Calculated properties

1. Ba3V4O13 (C2/c), Cl on O's site: the study of a defect in HSE06 (with r²SCAN's lattice and size correction) defect's donor level by HSE06, below the conduction-band bottom 1.83 eV, defect's deepest level by HSE06, from the nearer band edge 1.83 eV
2. AlGaSe<sub>3</sub> (Cc, #9), chromium on the aluminum site: the study of a defect in HSE06 (with r²SCAN+rVV10's lattice and size correction) defect's donor level by HSE06, below the conduction-band bottom 2.38 eV, defect's acceptor level by HSE06, above the valence-band top 1.00 eV, defect's deepest level by HSE06, from the nearer band edge 1.00 eV
3. HfO<sub>3</sub>Tl<sub>2</sub> (P2<sub>1</sub>/m, #11), interstitial sulfur atom: the study of a defect in HSE06 (with r²SCAN+rVV10's lattice and size correction) defect's donor level by HSE06, below the conduction-band bottom 0.59 eV, defect's deepest level by HSE06, from the nearer band edge 0.92 eV
4. In<sub>2</sub>O<sub>5</sub>Sn (Pnma, #62), silicon on the indium site: a hydrogen-like model (on r²SCAN's band mass) (remark: a hydrogen-like estimate) defect's donor level by HSE06, below the conduction-band bottom 0.01 eV, defect's deepest level by HSE06, from the nearer band edge 0.01 eV
5. S<sub>2</sub>Sn (Fd-3m, #227), indium on the tin site: the study of a defect in HSE06 (with r²SCAN's lattice and size correction) defect's donor level by HSE06, below the conduction-band bottom 1.40 eV, defect's acceptor level by HSE06, above the valence-band top 0.76 eV, defect's deepest level by HSE06, from the nearer band edge 0.76 eV
6. MgSSeZn (P3m1, #156), vanadium on the zinc site: the study of a defect in HSE06 (in r²SCAN's lattice) defect's donor level by HSE06, below the conduction-band bottom 1.54 eV, defect's deepest level by HSE06, from the nearer band edge 1.53 eV
7. Cd<sub>4</sub>S<sub>3</sub>Se (Pmn2<sub>1</sub>, #31), interstitial nitrogen atom: the study of a defect in HSE06 (with r²SCAN's lattice and size correction) defect's donor level by HSE06, below the conduction-band bottom 0.66 eV, defect's deepest level by HSE06, from the nearer band edge 0.66 eV
8. Hf3ZrO8 (P-1), V on Zr's site: the study of a defect in HSE06 (with r²SCAN's lattice and size correction) defect's donor level by HSE06, below the conduction-band bottom 4.03 eV, defect's acceptor level by HSE06, above the valence-band top 2.33 eV, defect's deepest level by HSE06, from the nearer band edge 2.33 eV
9. Al<sub>4</sub>As<sub>3</sub>Sb (P-43m, #215), molybdenum on the aluminum site: the study of a defect in HSE06 (with r²SCAN+rVV10's lattice and size correction) defect's donor level by HSE06, below the conduction-band bottom 0.51 eV, defect's deepest level by HSE06, from the nearer band edge 0.51 eV
10. MgSe<sub>3</sub>Zn<sub>2</sub> (Cc, #9), antimony on the magnesium site: the study of a defect in HSE06 (with r²SCAN's lattice and size correction) defect's donor level by HSE06, below the conduction-band bottom 0.72 eV, defect's acceptor level by HSE06, above the valence-band top 2.55 eV, defect's deepest level by HSE06, from the nearer band edge 0.72 eV
11. PdSeO3 (C2/m), interstitial Ag: the study of a defect in HSE06 (with r²SCAN+rVV10's lattice and size correction) defect's donor level by HSE06, below the conduction-band bottom 0.65 eV, defect's deepest level by HSE06, from the nearer band edge 0.65 eV
12. ErNa<sub>3</sub>O<sub>8</sub>V<sub>2</sub> (P2<sub>1</sub>/c, #14), nickel on the sodium site: the study of a defect in HSE06 (in r²SCAN's lattice) (remark: 4f levels left out) defect's donor level by HSE06, below the conduction-band bottom 1.51 eV, defect's deepest level by HSE06, from the nearer band edge 1.51 eV
13. S<sub>3</sub>SbSc (P2<sub>1</sub>/m, #11), antimony interstitial: the study of a defect in HSE06 (with r²SCAN+rVV10's lattice and size correction) defect's donor level by HSE06, below the conduction-band bottom 0.56 eV, defect's acceptor level by HSE06, above the valence-band top 0.73 eV, defect's deepest level by HSE06, from the nearer band edge 0.56 eV
14. hexagonal O<sub>3</sub>TiZn, sulfur on the titanium site: the study of a defect in HSE06 (with r²SCAN's lattice and size correction) defect's donor level by HSE06, below the conduction-band bottom 2.52 eV, defect's deepest level by HSE06, from the nearer band edge 2.36 eV
15. InSiTe<sub>3</sub> (P-31m, #162), interstitial gallium atom: a hydrogen-like model (on r²SCAN+rVV10's band mass) (remark: a hydrogen-like estimate) defect's donor level by HSE06, below the conduction-band bottom 0.02 eV
16. monoclinic MoO<sub>4</sub>Zn, germanium on the zinc site: the study of a defect in HSE06 (with r²SCAN's lattice and size correction) defect's donor level by HSE06, below the conduction-band bottom 0.39 eV, defect's deepest level by HSE06, from the nearer band edge 0.70 eV